DFT results

monoclinic CrNbO6Sr2 (space group C2/m, No. 12) by r²SCAN (remark: not the ground state) => lattice constant a 9.647 Å, lattice constant b 5.568 Å, lattice constant c 5.588 Å
orthorhombic CCrMn2 (space group Cmcm, No. 63) by r²SCAN => lattice constant a 2.678 Å, lattice constant b 8.227 Å, lattice constant c 6.582 Å
monoclinic N7NbTi3Zr3 (space group Cm, No. 8), carbon replacing nitrogen (site 1 of 7), 1 of 21 replaced by r²SCAN => lattice constant a 10.37 Å, lattice constant b 3.133 Å, lattice constant c 9.389 Å, mean distance from the doped site to its 6 nearest neighbours 2.170 Å, change in volume per atom 0.346 %
beta-Ti3Au (space group Pm-3n), Co substituting for Au, 12.5% Co by r²SCAN => lattice constant a 5.063 Å, mean distance from the doped site to its 12 nearest neighbours 2.763 Å, change in volume per atom -1.290 %
orthorhombic As4Ga3In2Sb (space group Imm2, No. 44) by HSE => lattice constant a 4.194 Å, lattice constant b 21.00 Å, lattice constant c 5.945 Å, density 5.455 g/cm³, mean distance to the nearest neighbour 2.508 Å, mean distance from Ga to its 4 nearest neighbours 2.536 Å
orthorhombic As4Cu3MgSr2 (space group C222, No. 21), gold replacing copper (5-fold site), 1 of 9 replaced by r²SCAN => lattice constant a 6.157 Å, lattice constant b 6.192 Å, lattice constant c 10.50 Å, mean distance from the doped site to its 5 nearest neighbours 2.659 Å, change in volume per atom 1.827 %
β-MoSi2 (space group P6222), Gd substituting for Mo, 1 in 9 by GGA-PBEsol => lattice constant a 4.673 Å, lattice constant c 6.560 Å, mean distance from the doped site to its 10 nearest neighbours 2.715 Å, change in volume per atom 3.872 %
monoclinic KNa2O3PS (space group Cm, No. 8) by HSE => lattice constant a 7.747 Å, lattice constant b 7.996 Å, lattice constant c 5.492 Å
hexagonal N2Sc3Zn (space group P63/mmc, No. 194), aluminum replacing zinc, 1 of 8 replaced by GGA-PBEsol => lattice constant a 3.167 Å, lattice constant c 19.39 Å, mean distance from the doped site to its 12 nearest neighbours 3.088 Å, change in volume per atom 0.332 %
tetragonal AsBr5Cs2 (space group I4mm, No. 107) by r²SCAN => lattice constant a 8.080 Å, lattice constant c 9.875 Å
cubic Pt3V (space group Pm-3m, No. 221), magnesium replacing platinum, 1 of 24 replaced by r²SCAN => lattice constant a 3.902 Å, mean distance from the doped site to its 12 nearest neighbours 2.762 Å, change in volume per atom 0.252 %
trigonal Al4AsIn2P5 (space group P3m1, No. 156) by r²SCAN => lattice constant a 3.985 Å, lattice constant c 19.71 Å
triclinic MnNa2O7P2 (space group P-1, No. 2), magnesium replacing sodium (5-fold site), 1 of 8 replaced by HSE => lattice constant a 5.246 Å, lattice constant b 6.618 Å, lattice constant c 9.477 Å, mean distance from the doped site to its 5 nearest neighbours 2.058 Å, change in volume per atom -1.663 %
post-perovskite CaIrO3, indium replacing iridium, 1 of 6 replaced by r²SCAN => lattice constant a 3.172 Å, lattice constant b 9.892 Å, lattice constant c 7.332 Å, mean distance from the doped site to its 6 nearest neighbours 2.139 Å, change in volume per atom 2.175 %
trigonal Cd6SSe7Zn2 (space group P3m1, No. 156) by HSE => lattice constant a 4.236 Å, lattice constant c 27.87 Å
hexagonal Al5Co2 (space group P63/mmc, No. 194), vanadium replacing aluminum (next to 6 Al and 6 Co), 1 of 20 replaced by r²SCAN => lattice constant a 7.610 Å, lattice constant c 7.521 Å, mean distance from the doped site to its 12 nearest neighbours 2.540 Å, change in volume per atom -0.048 %